DFT results

revPBE gives an ultrathin sheet of ordered W0.5Mo0.5O3 (remark: doubtful) an electron affinity χ of 6.91 eV.
PBE predicts that an ultrathin sheet of ordered InTe0.5Se0.5 (remark: doubtful) has an electron affinity χ of 4.31 eV.
PBEsol gives a sheet of ZrSSe (remark: doubtful) an electron affinity χ of 5.20 eV.
PBE gives an ultrathin sheet of ordered TiSe0.5Te1.5 (remark: doubtful) an electron affinity χ of 5.15 eV.
PBE gives an ultrathin sheet of TiSeTe an electron affinity χ of 5.32 eV.
LDA predicts that an ultrathin sheet of ordered GeSe0.5Te0.5 has an electron affinity χ of 3.96 eV.
PBEsol predicts that an ultrathin sheet of CdI2 (+0.8% equibiaxial in-plane strain) has an electron affinity χ of 3.88 eV.
PBE predicts that an ultrathin sheet of Sn2TiS4Se2 (remark: doubtful) has an electron affinity χ of 5.79 eV.
rev-vdW-DF2 gives an ultrathin sheet of WSeTe (remark: doubtful) an electron affinity χ of 4.03 eV.
optB88-vdW gives an ultrathin sheet of CdP2SnS6 an electron affinity χ of 4.04 eV.
PBE+D3(BJ)+SOC predicts that an ultrathin sheet of InSe has an electron affinity χ of 4.56 eV.
r2SCAN gives an ultrathin sheet of FeMgClBr3 (uniaxial strain of +4% in the sheet plane, transverse to the shortest primitive vector) an electron affinity χ of 5.15 eV.
LDA predicts that an ultrathin sheet of Bi5SbSeTe8 (ε_xx = +1.5%, other strain components zero, x ∥ shortest lattice vector) has an electron affinity χ of 4.84 eV.
PBEsol gives a sheet of Bi2Te3 (+2% biaxial strain in its plane) an electron affinity χ of 4.74 eV.
PBE gives an ultrathin sheet of ordered Cd0.5Zn0.5Br2 an electron affinity χ of 3.86 eV.
PBE gives an ultrathin sheet of AuI an electron affinity χ of 2.92 eV.
rev-vdW-DF2 gives an ultrathin sheet of PbCdO2 (-1% equibiaxial in-plane strain) (remark: doubtful) an electron affinity χ of 2.82 eV.
RPBE gives an ultrathin sheet of ordered WS0.5Se1.5 (remark: doubtful) an electron affinity χ of 3.19 eV.
PBE gives an ultrathin sheet of SnZnS2 (remark: doubtful) an electron affinity χ of 4.33 eV.
HSE06@PBE gives an ultrathin sheet of GeSb2S2Te2 (-0.8% equibiaxial in-plane strain) (remark: doubtful) an electron affinity χ of 5.22 eV.
r2SCAN predicts that a sheet of SnO (+1% uniaxial strain along a shortest lattice vector) has an electron affinity χ of 2.36 eV.
HSE06 predicts that a sheet of ZrTiSn2S8 (-1.5% biaxial strain in its plane) has an electron affinity χ of 6.06 eV.
HSE06@PBE predicts that an ultrathin sheet of Ga6TeSe2S3 (uniaxial strain of -1.6% parallel to the shortest primitive vector) (remark: doubtful) has an electron affinity χ of 3.72 eV.
r²SCAN+D3(BJ) predicts that an ultrathin sheet of BSb has an electron affinity χ of 4.21 eV.
RPBE gives an ultrathin sheet of ordered ZrNCl0.5Br0.5 (remark: doubtful) an electron affinity χ of 4.88 eV.
PBE gives a sheet of GeBiSbTe4 (+3% uniaxial strain along a shortest lattice vector) (remark: doubtful) an electron affinity χ of 4.37 eV.
WC gives an ultrathin sheet of WTe2 an electron affinity χ of 3.68 eV.
optB88-vdW gives an ultrathin sheet of GeSb2Te4 (remark: doubtful) an electron affinity χ of 5.13 eV.
r2SCAN gives an ultrathin sheet of ordered In0.5Ga0.5S (+3% equibiaxial in-plane strain) (remark: doubtful) an electron affinity χ of 4.78 eV.
PBE predicts that an ultrathin sheet of ordered Ge0.5Sn0.5Cl2 has an electron affinity χ of 4.45 eV.
LDA gives an ultrathin sheet of Bi2S3 an electron affinity χ of 5.54 eV.
r2SCAN predicts that an ultrathin sheet of InS has an electron affinity χ of 4.52 eV.